First-principles data

| formula | space group | case | functional | remark | ΔE_sub [eV] |
|---|---|---|---|---|---|
| MoN | P3m1 | Zn substituting for Mo, 1 in 18 | MACE-MPA-0 (machine-learned potential) | - | 1.6 |
| Hf2TiInC | P2/m | Sc substituting for Hf, 1 in 12 | mBEEF | doubtful: it includes the strain energy of another functional's geometry | -0.4 |
| Ag1 O2 Sr1 | No. 123 | S on the O site, site fraction 1/16 | optB88-vdW | doubtful: it includes the strain energy of another functional's geometry | 2.2 |
| Br6 Ca1 Na2 Sn1 | No. 146 | Hg on the Na site (site 2 of 2), site fraction 1/6 | r2SCAN | - | 3.7 |
| cubic GdCu5 | - | Mn on the Cu site (6-fold site), site fraction 1/20 | r2SCAN | - | 0.3 |
| tetragonal yttrium dicarbide | - | Na on the Y site, site fraction 1/8 | MACE-MPA-0 (machine-learned potential) | - | 3.1 |
| S1 Se1 Zr1 | No. 6 | Nb on the Zr site (next to 4 S and 2 Se), site fraction 1/8 | HSE06+D3(BJ) | doubtful | 2.5 |
| Al2 As5 B1 Ga2 | No. 160 | Ge on the Al site (site 2 of 2), site fraction 1/8 | PBEsol | - | 1.4 |
| stannite Cu2CdSnS4 | I-42m | Te substituting for Sn, 1 in 4 | PBEsol | - | 2.1 |
| Nb4Sn3 | I4/mmm | Al substituting for Sn (14-fold site), 1 in 15 | r2SCAN | doubtful | -0.3 |
| Au1 Ga1 Pd2 Sc4 | No. 166 | Sn on the Ga site, site fraction 1/4 | HSE06 | doubtful: it includes the strain energy of another functional's geometry | 0.0 |
| Ag1 Au1 In4 | No. 123 | Li on the Ag site, site fraction 1/4 | PBEsol | - | -0.1 |
| Au1 Ga1 Mg2 Sr1 | No. 107 | Zn on the Mg site, site fraction 1/10 | vdW-DF-C09 | doubtful: it includes the strain energy of another functional's geometry | 0.2 |
| ordered Ga0.5Al1.5BP3 | No. 5 | C on the P site (next to 2 Al and 2 B), site fraction 1/18 | r²SCAN+rVV10 | doubtful: the cell isn't fully relaxed | 2.5 |
| As1 Cd3 I3 | No. 6 | Zn on the Cd site (site 3 of 3), site fraction 1/12 | PET-OMat-S+D3(BJ) (machine-learned potential) | - | -0.1 |
| Ag3 Ni1 Pd2 Sn2 | No. 6 | Li on the Pd site (site 2 of 2), site fraction 1/8 | r2SCAN | - | -0.2 |
| H6 Li4 Os1 | No. 167 | Rh on the Os site, site fraction 1/4 | PBEsol | - | 0.4 |
| ordered Sn0.3Ge0.1Si0.6 | No. 8 | Ga on the Sn site (site 1 of 3), site fraction 1/9 | r²SCAN+rVV10 | doubtful: it includes the strain energy of another functional's geometry | -0.1 |
| Ti3Ta2NbRu6 | P4mm | W substituting for Ta (site 2 of 2), 1 in 4 | SevenNet-l3i5 (machine-learned potential) | - | 0.8 |
| Co1 Ge1 Mn1 Rh1 | No. 216 | Zn on the Rh site, site fraction 1/8 | PET-OMat-S (machine-learned potential) | - | 1.6 |
| AuCu2Zn | P4/mmm | In substituting for Zn, 1 in 8 | PBEsol | - | 0.4 |
| Mg3 Rh4 V1 | No. 166 | Fe on the Rh site (next to 7 Mg, 6 Rh and 1 V), site fraction 1/16 | r²SCAN+rVV10 | - | 2.4 |
| Ag2Cu | P-3m1 | Li substituting for Ag (site 1 of 3), 1 in 24 | N12 | doubtful: it includes the strain energy of another functional's geometry | -0.4 |
| Fr1 H5 Rb4 | No. 71 | F on the H site (site 1 of 3), site fraction 1/15 | r2SCAN | - | -5.2 |